1. bilayer In₂S₃ in the α-In₂Se₃ structure, fourfold sides facing inward, on the sliding path from AcBbA BcCaB to AcBbA CaAbC stacking, under +2% biaxial strain, stacking listed bottom to top, anions in uppercase: DFT-LDA (remark: not checked against measurements) 2D elastic stiffness constant C11 of the monolayer 74.3 N/m, 2D elastic stiffness constant C12 of the monolayer 27.4 N/m